{"compound": "hexagonal KMgSb", "space_group": "P6_3/mmc", "method": "DFT (PBEsol)", "ΔE_f [eV atom⁻¹]": -0.46}
{"compound": "trigonal Ti2TaAlC2", "space_group": "P3m1", "method": "MACE-MPA-0 (machine-learned potential)", "ΔE_f [eV atom⁻¹]": -0.78}
{"compound": "monoclinic La3Y3Bi3Te2Se", "space_group": "Cm", "method": "hybrid DFT (HSE06)", "ΔE_f [eV atom⁻¹]": -1.52}
{"compound": "orthorhombic ordered GaP0.5As0.25Sb0.25", "space_group": "Pmm2", "method": "PET-MAD-S 1.6 (machine-learned potential)", "ΔE_f [eV atom⁻¹]": -0.38}